| crystal | case | method | remark | solution energy at the most stable site (relative to the free gas, negative if bound, median of 5 cells) [eV] |
|---|---|---|---|---|
| glassy phosphosilicate network of composition Si$_{32}$P$_{4}$O$_{74}$ with 0.125 P atoms per Si | one Xe atom | rev-vdW-DF2 on r2SCAN+rVV10 geometries | not checked against measurements; the glass is a bond-switching model; in some cells counted from a lower form of the glass | -0.11 |
| H-free amorphous silicon oxycarbide with 9 at.% C (Si$_{42}$C$_{10}$O$_{64}$ model) | one He atom | r2SCAN on r2SCAN+rVV10 geometries | not checked against measurements; the glass is a bond-switching model | 0.00 |